Calculated properties

a C DB backed by three Si atoms near the interface of SiO2 with the polar faces of 4H-SiC, interface model 3 (1.0 Å inside 4H-SiC from interface 2, SiO2/4H-SiC on the (000-1) C face) was studied in HSE06 (remark: one site in one model), where its total spin moment in charge state +1 equals 0.00 Bohr magnetons, its d(C–Si), shortest bond of the C atom, q = +1 equals 1.854 Å and its IAO atomic charge of C for the defect in charge state +1 equals -0.57 e.

Within HSE06, an O vacancy near the interface of SiO2 on a Si0.75Ge0.25(001) layer strained to the Si lattice (distance to interface 1 = 2.7 Å, in a-SiO2, Si coordination number 2) (remark: one site in one model) is found to have a total spin moment in charge state +2 of 0.00 Bohr magnetons and a d_min(Si–Si) across the vacancy, q = +2 of 5.04 Å.

H interstitial close to the Si(110)/SiO2 interface (0.0 Å into the Si from interface 2, bonded to 1 O at charge +1, bonded to 1 Si at charge -1) was studied in HSE06 (remark: one site in one model), where its total spin moment in charge state 0 equals 1 Bohr magnetons, its d(H–Si), shortest bond of the H atom, q = 0 equals 1.498 Å, its IAO atomic charge of H for the defect in charge state 0 equals -0.14 e and its largest Hirshfeld atomic magnetic moment, on Si, in charge state 0 equals 0.38 Bohr magnetons.

V_O + N near the interface of a-Al2O3 on a-InGa3Zn2O8 (1.2 Å from interface 1 on the amorphous Al2O3 side) was studied in HSE06 (remark: one site in one model), where its total spin moment in charge state +2 equals 1 Bohr magnetons, its d(N–O), shortest bond of the N atom, q = +2 equals 1.352 Å, its IAO atomic charge of N for the defect in charge state +2 equals -0.32 e and its largest Hirshfeld atomic magnetic moment, on N, in charge state +2 equals 0.62 Bohr magnetons.

a Ge dangling bond (backed by two Ge and one O) near the interface of HfO2 on Ge(001) (0.3 Å into the Ge from interface 2, the lower (001) face of Ge against HfO2) was studied in HSE06 (remark: one site in one model), where its total spin moment in charge state 0 equals 1 Bohr magnetons, its d(Ge–O), shortest bond of the Ge atom, q = 0 equals 1.903 Å, its IAO atomic charge of Ge for the defect in charge state 0 equals 0.54 e and its largest Hirshfeld atomic magnetic moment, on Ge, in charge state 0 equals 0.45 Bohr magnetons.

oxygen vacancy near the a-Al2O3/a-InGaZn4O7 interface (interface 2, depth 0.4 Å into a-Al2O3, CN(Al) = 2, CN(In) = 1) was studied in HSE06 (remark: one site in one model), where its total spin moment in charge state +1 equals 1 Bohr magnetons, its minimum Al-In distance across the vacancy (q = +1) equals 3.38 Å and its largest Hirshfeld atomic magnetic moment, on In, in charge state +1 equals 0.31 Bohr magnetons.

oxygen vacancy near the a-Hf0.5Zr0.5O2/a-SiO2 interface (interface 1, depth 0.3 Å into a-Hf0.5Zr0.5O2, CN(Si) = 1, CN(Zr) = 1) was studied in HSE06 (remark: one site in one model), where its total spin moment in charge state 0 equals 0.00 Bohr magnetons and its minimum Si-Zr distance across the vacancy (q = 0) equals 2.88 Å.

Within HSE06, O interstitial near the amorphous SiO2/amorphous InGaZnO4 interface (1.6 Å from interface 2 in a-SiO2, bonded to 2 O for q = +2 and to 2 Si for q = -2) (remark: one site in one model) is found to have a total spin moment in charge state 0 of 0.00 Bohr magnetons, a shortest bond distance from the O atom, to a neighboring O, charge state 0 of 1.433 Å and an IAO atomic charge of O for the defect in charge state 0 of -0.47 e.

Within HSE06, V_O + N near the interface of a-HfO2 on a-InGa3Zn2O8 (0.7 Å from interface 1 on the amorphous InGa3Zn2O8 side) (remark: one site in one model) is found to have a total spin moment in charge state +2 of 1 Bohr magnetons, a d(N–O), shortest bond of the N atom, q = +2 of 1.319 Å, an IAO atomic charge of N for the defect in charge state +2 of -0.45 e and a largest Hirshfeld atomic magnetic moment, on N, in charge state +2 of 0.60 Bohr magnetons.

Within HSE06, a Ga dangling bond (backed by three N) with added OH near the interface of SiO2 on the polar faces of GaN (0.7 Å into the GaN from its (0001) gallium-face interface with SiO2 (interface 1)) (remark: one site in one model; the defect moves or rebonds away from this site) is found to have a total spin moment in charge state +1 of 1 Bohr magnetons and a largest Hirshfeld atomic magnetic moment, on Ga, in charge state +1 of 0.50 Bohr magnetons.

Within HSE06, oxygen vacancy near the a-Al2O3/a-SiO2 interface (distance to interface 1 = 4.7 Å, in a-SiO2, Si coordination number 2) (remark: one site in one model) is found to have a total spin moment in charge state +1 of 1 Bohr magnetons, a d_min(Si–Si) across the vacancy, q = +1 of 3.07 Å and a largest Hirshfeld atomic magnetic moment, on Si, in charge state +1 of 0.38 Bohr magnetons.

oxygen vacancy near the a-Al2O3/a-In3GaZn2O8 interface (interface 1, depth 5.4 Å into a-In3GaZn2O8, CN(In) = 3, CN(Zn) = 1) was studied in HSE06 (remark: one site in one model; a charge may be bound only by the small cell), where its total spin moment in charge state +1 equals 1 Bohr magnetons, its minimum In-Zn distance across the vacancy (q = +1) equals 3.22 Å and its largest Hirshfeld atomic magnetic moment, on In, in charge state +1 equals 0.10 Bohr magnetons.

an adatom of Au on free-standing monolayer SnSe (puckered) was studied in HSE06 (remark: such sites, shapes and spins missed their lab check), where its net spin magnetic moment (q = -2) equals 1 Bohr magnetons, its shortest Au–Sn bond length, charge state -2 equals 2.64 Å, its Δz of Au above the outermost atomic plane (q = -2) equals 1.22 Å and its Au Bader charge, charge state -2 equals -0.54 e.

interstitial H near the interface of SiO2 on Si0.5Ge0.5(001) strained to Si (5.6 Å into the amorphous SiO2 from interface 1, bonded to 1 O at charge +1, bonded to 1 Si at charge -1) was studied in HSE06 (remark: one site in one model; its depth differs with its charge), where its total spin moment in charge state -1 equals 0.00 Bohr magnetons, its d(H–Si), shortest bond of the H atom, q = -1 equals 1.495 Å and its IAO atomic charge of H for the defect in charge state -1 equals -0.24 e.

an O vacancy with 2 N in place of 2 O beside it near the interface of amorphous Al2O3 on bixbyite In2O3(001) (0.1 Å from interface 1 on the amorphous Al2O3 side) was studied in HSE06 (remark: one site in one model), where its total spin moment in charge state +2 equals 0.00 Bohr magnetons.

Ge_In-H complex near the a-HfO2/a-In3GaZn2O8 interface (3.3 Å from interface 1 on the amorphous In3GaZn2O8 side) was studied in HSE06 (remark: one site in one model), where its total spin moment in charge state 0 equals 0.00 Bohr magnetons.